Computed values

amorphous Al2O3 with 7.2 F per nm², O atom (bonded to C) of intact adsorbed CO2, coverage 0.90 per nm² by PBEsol ΔSCF on r²SCAN+rVV10 geometries (remark: not checked against measurements; one small patch, and a learned potential made the glass; the surface is metastable, as it has a lower form; less sure, as electrons probably drifted into a level that the hole pulls down) → O 1s BE shift (reference: O attached to C in CO2 vapor) 0.81 eV
SiO2 (amorphous, 4.1 surface OH per nm²), O atom (in C2H7O3Si; bonded to C and Si; accepting an H bond from O) of the adsorbed product of the step O-Si(OMe)3* + H2O → O-Si(OH)(OMe)2* + MeOH (earlier: Si(OMe)4 binds at O-H and loses OMe as MeOH), surface concentration Γ = 0.69 nm⁻² by HSE06 ΔSCF on r²SCAN+rVV10 geometries (remark: not checked against measurements; one small patch, and a learned potential made the glass; the surface is metastable, as it has a lower form; the product may have lower forms) → core-level O 1s binding-energy shift (relative to O bonded to C and Si in gaseous Si(OMe)4) 0.35 eV
amorphous Al2O3 on β-Ga2O3(-201), O atom (bonded to 3 Al at 1.77 to 1.82 Å; 2.3 Å from the defect's centre; 2.8 Å into the amorphous Al2O3 from the interface) at an O vacancy (charge +1; spin moment 1 μB; 4.4 Å into the amorphous Al2O3 from the interface) in a stack by r²SCAN ΔSCF on HSE06 geometries (remark: atoms' shifts narrowly missed their lab check; one small model of the interface; the glass has partly ordered; the mean of any spin-split line) → O 1s CLS vs. the same atom with the defect absent 0.89 eV
amorphous phase of In-Ga-Zn-O with 1:4:1 cation stoichiometry, O atom (neighbours Ga at 1.90 Å (which has 4 O), Ga at 1.91 Å (5 O), In at 2.18 Å (5 O)), defect-free, melt-quenched sample 5 by r²SCAN ΔSCF (remark: not checked against measurements; a learned potential made the glass) → O 1s core-level binding energy shift relative to the O average in the defect-free film 0.27 eV
amorphous Al2O3 capped with amorphous ZrO2, O atom (bonded to 1 H at 0.97 Å and 3 Zr at 2.18 to 2.31 Å; bonded to the added H; 4.0 Å into the amorphous ZrO2 from the interface) at interstitial H (charge +1; 4.1 Å into the amorphous ZrO2 from the interface) in a stack by HSE06 ΔSCF (remark: atoms' shifts narrowly missed their lab check; one small model of the interface) → O 1s CLS vs. mean BE inside defect-free a-ZrO2 2.14 eV
SiO2-on-silicon system with (001) substrate orientation, O atom (bonded to 2 Si at 1.63 Å with an angle of 144°; 3.1 Å from the defect's centre; 1.0 Å into the Si from the interface) at a Si dangling bond (backed by three Si, a model of the Pb1 centre) with B in place of the Si (charge -1; spin moment 1 μB; 1.0 Å into the Si from the interface) in a stack by HSE06 ΔSCF (remark: atoms' shifts narrowly missed their lab check; one small model of the interface; the mean of any spin-split line) → O 1s CLS vs. the same atom with the defect absent -0.82 eV
monoclinic HfO2(001) film on an amorphous SiO2 substrate, O atom (bonded to 1 Al at 1.90 Å and 2 Hf at 2.15 to 2.19 Å; bonded to the added Al; 1.8 Å into the monoclinic HfO2 from the interface) at an O vacancy with 2 Al in place of 2 Hf beside it (charge -2; 1.3 Å into the monoclinic HfO2 from the interface) in a stack by HSE06 ΔSCF (remark: atoms' shifts narrowly missed their lab check; one small model of the interface; includes a wider rearrangement of the stack) → O 1s CLS vs. the same atom with the defect absent -0.56 eV
amorphous phase of In-Ga-Zn-O with 1:3:6 cation stoichiometry, O atom (of a hydroxyl; neighbours Ga at 1.92 Å (which has 4 O), Zn at 2.05 Å (4 O), Zn at 2.16 Å (4 O); H at 1.005 Å; 1.01 Å from the defect) at an O vacancy holding two H (charge +2; as one H on metal and a hydroxyl; the missing O was bonded to 4 Zn; nearest metals Zn at 1.8 Å, Zn at 2.1 Å, Zn at 2.7 Å, Zn at 2.9 Å and Ga at 3.5 Å) by HSE06 ΔSCF on r²SCAN geometries (remark: a learned potential made the glass; without the cell's charged background, about 0.2 eV higher per unit of positive charge) → O 1s core-level binding energy shift relative to the O average in the defect-free film 2.10 eV